Computed values

Calculations on Y₂Co₂RhPb (C2/m) with PBEsol yield a N(E) within ~0.2 eV of EF of 0.990 states/eV per atom, a spin polarisation near the Fermi level of -37.55 %, a Hill-averaged shear modulus GH of 41.68 GPa, an E_VRH of 112.2 GPa, a largest atomic spin magnetic moment of 0.527 μ_B and an isotropic Poisson ratio (VRH) of 0.346.